Calculated properties

Q: What does r²SCAN+rVV10 give for polar orthorhombic ZrO2 (space group 29) with cation-site Mg at 3.12% and compensating O vacancies on 1.56% of the O sublattice ((001) film at 0% biaxial strain, one quasi-random Zr31MgO63 cell)?
A: The Mg effective coordination number is 5.5, the average bond length of Mg is 2.108 angstrom, the Zr effective coordination number is 6.7, the average bond length of Zr is 2.143 angstrom, the O effective coordination number is 3.4 and the average bond length of O is 2.141 angstrom.

Q: What does r²SCAN+rVV10 give for P21/c Hf0.5Zr0.5O2 with 3.12% of the cations replaced by Mg, charge-balanced by O vacancies at 1.56% site concentration (clamped to the polar phase's (001) plane at +1% biaxial strain, in its own lowest orientation, one quasi-random Zr16Hf15MgO63 cell)?
A: The Mg effective coordination number is 5.7, the average bond length of Mg is 2.128 angstrom, the Hf effective coordination number is 6.7, the average bond length of Hf is 2.131 angstrom, the Zr effective coordination number is 6.7 and the average bond length of Zr is 2.143 angstrom.

Q: What does r²SCAN+rVV10 give for HfO2 in the tetragonal P42/nmc structure with Mg replacing 3.12% of the cations, charge-balanced by vacancies on 1.56% of the O sites (clamped to the polar phase's (001) plane at +1% biaxial strain, in its own lowest orientation, one quasi-random Hf31MgO63 cell) (remark: the tetragonal cell is distorted, and is tetragonal only on average)?
A: The Mg effective coordination number is 4.5, the average bond length of Mg is 2.046 angstrom, the Hf effective coordination number is 6.4, the average bond length of Hf is 2.127 angstrom, the O effective coordination number is 3.3 and the average bond length of O is 2.127 angstrom.

Q: What does r²SCAN+rVV10 give for polar orthorhombic HfO2 (space group 29) with cation-site Mg at 3.12% and compensating O vacancies on 1.56% of the O sublattice (stress-free, one quasi-random Hf31MgO63 cell)?
A: The Mg effective coordination number is 5.6, the average bond length of Mg is 2.105 angstrom, the Hf effective coordination number is 6.7, the average bond length of Hf is 2.128 angstrom, the O effective coordination number is 3.4 and the average bond length of O is 2.127 angstrom.